Task: estimate the r2SCAN+D4 result for the Ga3Al2N2P3(010) surface [Cm, No. 8] (d_slab = 7.1 Å).
Answer: surface formation energy 1.05 J/m2

Q: What does r²SCAN give for the YPd2Au8(100) surface [C2/m, No. 12] (d_slab = 21.6 Å)?
A: The mean nearest-neighbour (NN) spacing is 2.815 Å, the separation of the film's two opposite outermost atomic planes is 20.47 Å and the shortest interatomic distance d_min is 2.644 Å.